Crystal, Space group, Functional, Result
intermetallic NiIr2Ga3, #123, DFT (r2SCAN), 4p orbital population per Ga atom (occupied states) 2.2; EF-referenced center of mass of the occupied Ga 4p partial DOS -5.24 eV
intermetallic TaFe4Ga, #216, DFT (r2SCAN), 5d orbital population per Ta atom (occupied states) 4.1; EF-referenced center of mass of the occupied Ta 5d partial DOS -2.78 eV; 3d orbital population per Fe atom (occupied states) 6.8; EF-referenced center of mass of the occupied Fe 3d partial DOS -2.57 eV; 4s orbital population per Ga atom (occupied states) 1.2; EF-referenced center of mass of the occupied Ga 4s partial DOS -7.61 eV
intermetallic MgIn5Sn2, #55, DFT (r2SCAN), 5s orbital population per In atom (occupied states) 1.4; EF-referenced center of mass of the occupied In 5s partial DOS -4.58 eV; 5p orbital population per In atom (occupied states) 1.8; EF-referenced center of mass of the occupied In 5p partial DOS -3.78 eV; 5s orbital population per Sn atom (occupied states) 1.6; EF-referenced center of mass of the occupied Sn 5s partial DOS -6.59 eV
AuFrPo, #51, r²SCAN+rVV10, 5d orbital population per Au atom (occupied states) 9.7; occupied Au 5d band centre relative to the VBM -3.59 eV; 6p orbital population per Po atom (occupied states) 4.7; occupied Po 6p band centre relative to the VBM -1.79 eV